diamond (carbon), Si-S pair ($\mathrm{Si_{C}}$–$\mathrm{S_{C}}$), charge -1, spin 1/2, about Cs symmetry, nucleus: C with 4 C at 1.50 to 1.57 Å, 1.5 Å from the atom with the most spin / r2SCAN on HSE06 geometries / local spin population from Voronoi analysis: 0.005 electrons
otherwise unpassivated Ge(001)-(2×1), reaction NH* → N* + H* (decomposition of an adsorbed fragment; the group's H moves to a surface Ge atom that is two bonds from its site) bridging the two atoms of one dimer (Ge and Ge), surface supercell of 2.56 nm² / RPBE//r2SCAN+rVV10 (remark: not checked against measurements; a state with two lone dangling bonds may have a lower, spin-polarized form; other bonds change too; the surface rearranged as it relaxed) / reaction energy (ΔE$_{rxn}$): 0.73 eV
2H-aluminium nitride, vacancy-Y pair ($\mathrm{Vac_{Al}}$–$\mathrm{Y_{Al}}$), 0 charge state, S = 3/2, symmetry close to Cs / PBEsol on HSE06 geometries / sum of Al atomic spin populations: 0.07 electrons / sum of N atomic spin populations: 2.93 electrons / sum of Y atomic spin populations: 0.01 electrons
t-phase HfO$_{2}$ (P42/nmc) with 3.12% Be (cation-site basis) and 1.56% compensating O vacancies (O-site basis), epitaxially strained to the (001) plane of the polar phase at 0% biaxial strain, in its own lowest-energy orientation, single Hf$_{31}$BeO$_{63}$ SQS / HSE06 on r2SCAN+rVV10 geometries (remark: not checked against measurements; the tetragonal cell is distorted, and is tetragonal only on average) / ΔE$_{HOMO}$ relative to the polar Pca2_1 film, aligned at the anions: -0.13 eV / ΔE$_{C}$ relative to the polar Pca21 film (aligned at the anions): 0.52 eV